One impact of a neutral 15 eV Ar atom on amorphous SiO₂ grafted with 4.1 Si-CH₃ per nm² (incident along the surface normal, impact point 0.1 Å from the centre of the widest gap among the topmost atoms, path 1.83 Å from O at 1.7 Å below the top and 1.53 Å from O at 2.5 Å below the top, substrate at 0 K, snapshot at maximum force on the projectile) was studied in r2SCAN molecular dynamics (remark: the total energy wasn't well conserved; one trajectory, not a mean; a learned potential made the glass), where its projectile kinetic energy equals 4.62 eV. Within r2SCAN molecular dynamics, one impact of a neutral 15 eV Ar atom on pristine (100)-oriented Si₀.₅Ge₀.₅ surface with p(2×2)-ordered asymmetric dimers (normal incidence, aimed 0.1 Å from the highest Si atom, along a line passing 0.10 Å from Si 0.9 Å below the top and 1.97 Å from Ge 3.1 Å below the top, slab at 0 K, depths measured down from the host's highest atom, negative above it) (remark: one trajectory, not a mean) is found to have a projectile kinetic energy Ek at time 61.9 fs of 1.50 eV, a projectile kinetic energy Ek at time 84.9 fs of 1.85 eV, a projectile kinetic energy Ek at time 126.9 fs of 2.11 eV, a projectile kinetic energy Ek at time 168.9 fs of 1.77 eV, a projectile kinetic energy Ek at time 210.9 fs of 1.92 eV and a projectile kinetic energy Ek at time 252.9 fs of 1.99 eV. Within r2SCAN molecular dynamics, one impact of a neutral 15 eV Ar atom on pristine TiN(100) (normal incidence, aimed 0.1 Å from the center of the widest gap in the top layer, impact parameters 1.40 and 1.58 Å to two top-layer N atoms, slab temperature 0 K, depth measured from the topmost host atom (negative above it)) (remark: one trajectory, not a mean) is found to have a projectile kinetic energy Ek at time 66.1 fs of 1.27 eV, a projectile kinetic energy Ek at time 85.8 fs of 3.11 eV, a projectile kinetic energy Ek at time 102.6 fs of 3.95 eV, a projectile kinetic energy Ek at time 116.6 fs of 4.10 eV, a projectile kinetic energy Ek at time 130.7 fs of 4.12 eV and a projectile kinetic energy Ek at time 144.7 fs of 4.11 eV. Within r2SCAN molecular dynamics, one impact of a neutral 5 eV H atom on GaN(0001) carrying 3 Cl per 4 outermost Ga (incidence along the normal, b = 1.78 Å to Cl at height 1.8 Å above the top and b = 1.85 Å to Cl at height 1.8 Å above the top, aimed 0.1 Å from the highest Ga atom, slab at 0 K, depths referenced to the host's highest atom, positive below, negative above) (remark: one trajectory, not a mean) is found to have a projectile kinetic energy Ek at time 11.8 fs of 0.47 eV, a projectile kinetic energy Ek at time 14.4 fs of 4.68 eV, a projectile kinetic energy Ek at time 18.7 fs of 4.47 eV, a projectile kinetic energy Ek at time 20.9 fs of 4.55 eV, a projectile kinetic energy Ek at time 23 fs of 4.60 eV and a projectile kinetic energy Ek at time 27.2 fs of 4.61 eV. One impact of a neutral 50 eV Ar atom on Si(100)-(2×1), with one F on each dimer atom (incident along the normal, on a line that passes 1.28 Å from F 1.5 Å above the top and 1.26 Å from Si at the top, slab at 0 K, depths below the host's highest atom, negative above it) was studied in r2SCAN molecular dynamics (remark: one trajectory, not a mean), where its projectile kinetic energy Ek at time 330 fs equals 3.12 eV. One impact of a neutral 25 eV He atom on uncovered W(100) substrate (normally incident, aimed 1.86 Å from one top-layer W atom and 1.91 Å from another, substrate temperature 0 K, depths relative to the highest substrate atom, negative above it) was studied in r2SCAN molecular dynamics (remark: one trajectory, not a mean), where its projectile kinetic energy Ek at time 0.4 fs equals 24.93 eV, its projectile kinetic energy Ek at time 2.3 fs equals 24.78 eV, its projectile kinetic energy Ek at time 4.1 fs equals 24.40 eV, its projectile kinetic energy Ek at time 6 fs equals 23.62 eV, its projectile kinetic energy Ek at time 8 fs equals 22.07 eV and its projectile kinetic energy Ek at time 10 fs equals 19.53 eV. Within r2SCAN molecular dynamics, one impact of a neutral 25 eV Kr atom on m-HfO₂(1̄11) fluorinated to 18.3 F atoms/nm² (normal incidence, impact parameters 1.14 Å to F (1.0 Å above the surface) and 1.30 Å to Hf (0.5 Å below), slab at 0 K, depth measured from the topmost host atom, positive inward) (remark: the total energy wasn't well conserved; one trajectory, not a mean) is found to have a projectile kinetic energy Ek at time 1.3 fs of 25.02 eV, a projectile kinetic energy Ek at time 9.8 fs of 24.91 eV, a projectile kinetic energy Ek at time 18.4 fs of 23.79 eV, a projectile kinetic energy Ek at time 27.1 fs of 19.54 eV, a projectile kinetic energy Ek at time 38.7 fs of 13.97 eV and a projectile kinetic energy Ek at time 52.8 fs of 5.86 eV. One impact of a neutral 50 eV Ar atom on bare Ge(100), with buckled dimers (p(2×2)) (incident along the normal, aimed at a point 0.1 Å from the middle of the widest gap between the top atoms, on a line that passes 1.88 Å from Ge 1.6 Å below the top and 0.26 Å from Ge 3.0 Å below the top, slab at 0 K, depths below the host's highest atom, negative above it) was studied in r2SCAN molecular dynamics (remark: one trajectory, not a mean), where its projectile kinetic energy Ek at time 28.4 fs equals 8.61 eV, its projectile kinetic energy Ek at time 58.1 fs equals 4.88 eV, its projectile kinetic energy Ek at time 84.4 fs equals 5.02 eV, its projectile kinetic energy Ek at time 122.5 fs equals 5.42 eV and its projectile kinetic energy Ek at time 147.9 fs equals 5.43 eV. Within r2SCAN molecular dynamics, one impact of a neutral 25 eV H atom on F-bearing amorphous Al₂O₃, rearranged (incident along the surface normal, aim point 0.1 Å from the topmost Al, trajectory 0.84 Å from F (1.3 Å above the top) and 0.10 Å from a top Al, T = 0 K, depth measured down from the topmost host atom (negative above)) (remark: one trajectory, not a mean; a learned potential made the glass) is found to have a projectile kinetic energy Ek at time 5.6 fs of 2.90 eV, a projectile kinetic energy Ek at time 6.6 fs of 16.43 eV, a projectile kinetic energy Ek at time 8.6 fs of 21.98 eV, a projectile kinetic energy Ek at time 10.5 fs of 22.03 eV, a projectile kinetic energy Ek at time 11.5 fs of 22.02 eV and a projectile kinetic energy Ek at time 13.4 fs of 22.03 eV.